DFT results

Calculations on Zn6Pd3Nb2Zr (space group Imm2) with PET-MAD-S 1.6 (machine-learned potential) yield a formation energy from the elements of -0.3 eV/atom.

Calculations on KGaGeSeS3 (space group P1) with DFT-PBEsol yield a formation energy from the elements of -0.7 eV/atom.

Calculations on AlAuHf (space group F-43m) with DFT (LDA) yield a formation energy from the elements of -0.6 eV/atom.

With MS-B86bl, we obtain for SnSr2O4 (space group P21/m) a formation energy from the elements of -2.1 eV/atom.

With PET-OMat-S (machine-learned potential), we obtain for Al3Rh (space group P63/mmc) a formation energy from the elements of -0.6 eV/atom.

Calculations on ZnPd3Li2 (space group P4/mmm) with r2SCAN+SOC yield a formation energy from the elements of -0.5 eV/atom.

Calculations on LaInTe2 (space group R3m) with DFT-HSE06 yield a formation energy from the elements of -1.2 eV/atom.

Calculations on AlTaSi (space group P3212) with DFT-PBEsol yield a formation energy from the elements of -0.4 eV/atom.

Calculations on SnInCu2Pd2 (space group I4mm) with vdW-DF3-opt2 (remark: doubtful: it includes the strain energy of another functional's geometry) yield a formation energy from the elements of -0.2 eV/atom.

Calculations on SnAg4Sb (space group C2/m) with DFT-HSE06 yield a formation energy from the elements of 0.0 eV/atom.

Calculations on Co2IrLa (space group C2/m) with vdW-DF-cx yield a formation energy from the elements of -0.1 eV/atom.

Calculations on SrPt2GeAl (space group I-4m2) with MS0 yield a formation energy from the elements of -0.9 eV/atom.

With OFR2, we obtain for HfMoB2 (space group Amm2) a formation energy from the elements of -0.8 eV/atom.

With r2SCAN+D3(BJ), we obtain for ScInO3 (space group R3c) a formation energy from the elements of -2.9 eV/atom.

Calculations on Nb6IrPt (space group Pm-3) with DFT (LDA) yield a formation energy from the elements of -0.4 eV/atom.

Calculations on Sn4P7N (space group R3) with DFT-PBEsol yield a formation energy from the elements of 0.0 eV/atom.

Calculations on Be5MgS4Te2 (space group P3m1) with DFT-HSE06 yield a formation energy from the elements of -0.9 eV/atom.

Calculations on Al8HfY3 (space group P3m1) with r2SCAN+SOC yield a formation energy from the elements of -0.5 eV/atom.

With AM05, we obtain for Mn2AuGe (space group P4/mmm) a formation energy from the elements of 0.0 eV/atom.

With DFT-PBEsol, we obtain for Al4CuNi3 (space group P4/mmm) a formation energy from the elements of -0.6 eV/atom.

With r2SCAN-L, we obtain for Rh3Cr (space group Pm-3m) a formation energy from the elements of -0.1 eV/atom.

Calculations on Na2HgTe (space group Fm-3m) with DFT-HSE06 yield a formation energy from the elements of -0.7 eV/atom.

Calculations on Mg2SrS3 (space group P-3m1) with MS0 yield a formation energy from the elements of -1.8 eV/atom.

Calculations on AlIn3As3Sb (space group R3m) with rVV10 (remark: doubtful: it includes the strain energy of another functional's geometry) yield a formation energy from the elements of -0.2 eV/atom.